Within PBEsol+DMFT, nickel digermanide (NiGe2) [Fm-3m] is found to have a largest lasting moment of a d shell in the paramagnet of 0.027 μB, a largest instantaneous moment of a d shell of 0.985 μB and a mass enhancement of the quasiparticles of 1.103.

Within PBEsol+DMFT, CaRh4P3 [P4/mmm] is found to have a largest lasting moment of a d shell in the paramagnet of 0.033 μB, a largest instantaneous moment of a d shell of 1.189 μB and a mass enhancement of the quasiparticles of 1.089.

Hf2NbAlC4 [Pmmm] was studied in PBEsol+DMFT, where its largest lasting moment of a d shell in the paramagnet equals 0.078 μB, its largest instantaneous moment of a d shell equals 1.629 μB and its mass enhancement of the quasiparticles equals 1.012.

V4SiC2P [P-6m2] was studied in PBEsol+DMFT, where its largest lasting moment of a d shell in the paramagnet equals 0.141 μB, its largest instantaneous moment of a d shell equals 1.769 μB and its mass enhancement of the quasiparticles equals 1.176.

Within PBEsol+DMFT, RuPt [P4/mmm] is found to have a largest lasting moment of a d shell in the paramagnet of 0.242 μB, a largest instantaneous moment of a d shell of 1.619 μB and a mass enhancement of the quasiparticles of 1.196.

Within PBEsol+DMFT, V2Mn3Al [P4/mmm] is found to have a largest lasting moment of a d shell in the paramagnet of 1.149 μB, a largest instantaneous moment of a d shell of 2.313 μB and a mass enhancement of the quasiparticles of 2.146.

Within PBEsol+DMFT, Ag2Ru5 [I4/mmm] is found to have a largest lasting moment of a d shell in the paramagnet of 0.202 μB, a largest instantaneous moment of a d shell of 1.597 μB and a mass enhancement of the quasiparticles of 1.226.

Within PBEsol+DMFT, Tl3VSe4 [I-43m] is found to have a largest lasting moment of a d shell in the paramagnet of 0.048 μB and a largest instantaneous moment of a d shell of 1.769 μB.

MnCuZn6 [P4/mmm] was studied in PBEsol+DMFT, where its largest lasting moment of a d shell in the paramagnet equals 2.785 μB and its largest instantaneous moment of a d shell equals 3.045 μB.

dicobalt boride (Co2B) [I4/mcm] was studied in PBEsol+DMFT, where its largest lasting moment of a d shell in the paramagnet equals 0.465 μB, its largest instantaneous moment of a d shell equals 1.493 μB and its mass enhancement of the quasiparticles equals 1.782.

Within PBEsol+DMFT, half-Heusler TaFeSb [F-43m] is found to have a largest lasting moment of a d shell in the paramagnet of 0.034 μB and a largest instantaneous moment of a d shell of 1.645 μB.

Within PBEsol+DMFT, niobium diphosphide (NbP2) [C2/m] is found to have a largest lasting moment of a d shell in the paramagnet of 0.000 μB, a largest instantaneous moment of a d shell of 1.696 μB and a mass enhancement of the quasiparticles of 1.045.